Calculated properties

Calculations on Zn2SSe (R3m) (+1.5% uniaxial strain along [1-100]) with Stillinger-Weber (force field) yield a strain energy Es of 1.252 meV/atom and a uniaxial stress (+ tensile, − compressive) of 1.243 GPa. With rigid-ion Morse (force field), we obtain for Zr2GeSiO8 (No. 82) ((110) in-plane biaxial strain of +3%) a strain energy Es of 23.49 meV/atom and an average in-plane normal stress (+ tensile, − compressive) of 11.53 GPa. Calculations on YLu2ScO6 (No. 146) ((11-20) in-plane biaxial strain of -1%) with PET-OMat-S (machine-learned potential) yield a strain energy Es of 2.029 meV/atom and an average in-plane normal stress (+ tensile, − compressive) of -2.326 GPa. With PBE, we obtain for GaBP2 (No. 156) (+1% strain applied along the [0001] axis) a strain energy Es of 1.360 meV/atom and a uniaxial stress (+ tensile, − compressive) of 2.744 GPa. With PBEsol, we obtain for In2TeS (Fmmm) (+3% biaxial strain in the (010) plane) a strain energy Es of 8.688 meV/atom and an average in-plane normal stress (+ tensile, − compressive) of 1.666 GPa. With PET-OMat-S (machine-learned potential), we obtain for BaLaTi2O6 (No. 225) (shear strain of +3.38% between the [001] and [110] directions) a strain energy Es of 4.178 meV/atom and a shearing stress (τ) of 3.102 GPa. Calculations on M′-type NdTaO4 ((010) in-plane biaxial strain of +1%) with PET-OMat-S (machine-learned potential) yield a strain energy Es of 2.455 meV/atom and an average in-plane normal stress (+ tensile, − compressive) of 2.863 GPa. Calculations on Ba2ZrTiO6 (P4/mmm) (-1% biaxial strain in the (110) plane) with PBE yield a strain energy Es of 3.119 meV/atom and an average in-plane normal stress (+ tensile, − compressive) of -3.363 GPa. With PET-OMat-S (machine-learned potential), we obtain for Al3InN4 (No. 186) ((0001) in-plane biaxial strain of +1%) a strain energy Es of 2.669 meV/atom and an average in-plane normal stress (+ tensile, − compressive) of 3.552 GPa. With Stillinger-Weber (force field), we obtain for Cd7S5Se2 (No. 160) (+2% strain applied along the [1-100] axis) a strain energy Es of 3.032 meV/atom and a uniaxial stress (+ tensile, − compressive) of 1.899 GPa. Calculations on zinc-blende SiGe (+1% strain applied along the [111] axis) with Tersoff (force field) yield a strain energy Es of 1.082 meV/atom and a uniaxial stress (+ tensile, − compressive) of 1.627 GPa. With PET-OMat-S+D3(BJ) (machine-learned potential), we obtain for GeSi3C4 (No. 156) (+0.75% strain applied along the [0001] axis) a strain energy Es of 0.872 meV/atom and a uniaxial stress (+ tensile, − compressive) of 3.615 GPa. With PBE, we obtain for Ba3Ti2ZrO9 (Cmmm) (-2.4% biaxial strain in the (001) plane) a strain energy Es of 17.51 meV/atom and an average in-plane normal stress (+ tensile, − compressive) of -8.711 GPa. With LDA, we obtain for Si2GeSn (R3m) (+2.4% uniaxial strain along [1-100]) a strain energy Es of 4.799 meV/atom and a uniaxial stress (+ tensile, − compressive) of 2.641 GPa. Calculations on C (Fd-3m) (+4.5% uniaxial strain along [001]) with non-SCC DFTB (tight binding) yield a strain energy Es of 36.93 meV/atom and a uniaxial stress (+ tensile, − compressive) of 45.76 GPa. With rigid-ion Morse (force field), we obtain for wurtzite ZnO ((11-20) biaxial strain, ε∥ = +3%, ε⊥ = 0) a strain energy Es of 19.29 meV/atom and an average in-plane normal stress (+ tensile, − compressive) of 8.278 GPa.